[the study of a defect (r²SCAN, along one configuration coordinate)] ordered Hf0.75Ti0.25O2 (No. 121), Sc substitutional on Hf: defect Huang-Rhys factor S = 36.8, room-temperature linewidth of the acceptor emission band = 0.799 eV
[the study of a defect (r²SCAN, along one configuration coordinate)] pure-silica zeolite A (SiO2), N substitutional on O: defect Huang-Rhys factor S = 12.3, room-temperature linewidth of the acceptor emission band = 0.838 eV
[the study of a defect (r²SCAN+rVV10, along one configuration coordinate)] CO2 (P42/mnm), N on O's site (remark: relaxed again to a volume 9% smaller than its try's): defect Huang-Rhys factor S = 2.6, room-temperature linewidth of the acceptor emission band = 0.589 eV
[the study of a defect (r²SCAN+rVV10, along one configuration coordinate)] ordered Mg0.5Cd0.5Te0.25Se0.75 (No. 5), Li substitutional on Mg: defect Huang-Rhys factor S = 21.2, room-temperature linewidth of the acceptor emission band = 0.38 eV
[the study of a defect (r²SCAN+rVV10, along one configuration coordinate)] α-PtO2 (No. 164), N substitutional on O: defect Huang-Rhys factor S = 4.8, room-temperature linewidth of the acceptor emission band = 0.35 eV
[the study of a defect (r²SCAN+rVV10, along one configuration coordinate)] Ag2HgGeSe2S2 (C2), Ge on S's site: defect Huang-Rhys factor S = 106.5
[the study of a defect (r²SCAN, along one configuration coordinate)] Nb2MoO8 (No. 1), Zr substitutional on Nb: defect Huang-Rhys factor S = 22.6, room-temperature linewidth of the acceptor emission band = 0.688 eV
[the study of a defect (r²SCAN+rVV10, along one configuration coordinate)] Sb3AsS6 (No. 26), Ge substitutional on As: defect Huang-Rhys factor S = 111.6, room-temperature linewidth of the acceptor emission band = 0.487 eV
[the study of a defect (r²SCAN, along one configuration coordinate)] KLaCr2O8 (No. 14), P substitutional on Cr: defect Huang-Rhys factor S = 14.8, room-temperature linewidth of the acceptor emission band = 0.627 eV
[the study of a defect (r²SCAN, along one configuration coordinate)] Sr12Al14O33 (No. 82), N substitutional on O: defect Huang-Rhys factor S = 29.3, room-temperature linewidth of the acceptor emission band = 0.639 eV
[the study of a defect (r²SCAN, along one configuration coordinate)] MgV2O6 (No. 12), Si substitutional on vanadium: defect Huang-Rhys factor S = 19.6, room-temperature linewidth of the acceptor emission band = 0.682 eV
[the study of a defect (r²SCAN, along one configuration coordinate)] Zn2Ti3O8 (P4332), Al on Ti's site: defect Huang-Rhys factor S = 21.4, room-temperature linewidth of the acceptor emission band = 0.684 eV
[the study of a defect (r²SCAN, along one configuration coordinate)] β-SiC, B substitutional on C: defect Huang-Rhys factor S = 3.6, room-temperature linewidth of the acceptor emission band = 0.41 eV
[the study of a defect (r²SCAN, along one configuration coordinate)] GaAl3N4 (Pm), C on N's site: defect Huang-Rhys factor S = 9.3, room-temperature linewidth of the acceptor emission band = 0.591 eV
[the study of a defect (r²SCAN, along one configuration coordinate)] CsLaMo2O8 (No. 15), Nb substitutional on Mo: defect Huang-Rhys factor S = 21.5, room-temperature linewidth of the acceptor emission band = 0.708 eV
[the study of a defect (r²SCAN, along one configuration coordinate)] ordered In0.25Al0.75As (No. 215), Ge substitutional on As: defect Huang-Rhys factor S = 8.2, room-temperature linewidth of the acceptor emission band = 0.27 eV
[the study of a defect (r²SCAN+rVV10, along one configuration coordinate)] Te7O6F30 (No. 148), Sb substitutional on Te: defect Huang-Rhys factor S = 31.5, room-temperature linewidth of the acceptor emission band = 0.741 eV
[the study of a defect (r²SCAN, along one configuration coordinate)] ordered AgGaSe1.5S0.5 (No. 5), As substitutional on Se: defect Huang-Rhys factor S = 6.6, room-temperature linewidth of the acceptor emission band = 0.21 eV
[the study of a defect (r²SCAN+rVV10, along one configuration coordinate)] Ag2HgGeTe2S2 (No. 5), Sb substitutional on Te: defect Huang-Rhys factor S = 11.7, room-temperature linewidth of the acceptor emission band = 0.23 eV
[the study of a defect (r²SCAN+rVV10, along one configuration coordinate)] NiAs-type MgTe (P63/mmc), Sb on Te's site: defect Huang-Rhys factor S = 15.4, room-temperature linewidth of the acceptor emission band = 0.35 eV
[the study of a defect (r²SCAN, along one configuration coordinate)] dmitryivanovite (CaAl2O4), N substitutional on O: defect Huang-Rhys factor S = 19.1, room-temperature linewidth of the acceptor emission band = 0.764 eV
[the study of a defect (r²SCAN, along one configuration coordinate)] wolframite-type ScTaO4, Mg substitutional on Sc: defect Huang-Rhys factor S = 23.8, room-temperature linewidth of the acceptor emission band = 0.716 eV
[the study of a defect (r²SCAN+rVV10, along one configuration coordinate)] Cd4TeSe3 (Pmm2), Ge on Te's site: defect Huang-Rhys factor S = 270.9
[the study of a defect (r²SCAN+rVV10, along one configuration coordinate)] SrBi2O4 (No. 12), Pb substitutional on Bi: defect Huang-Rhys factor S = 17.5, room-temperature linewidth of the acceptor emission band = 0.497 eV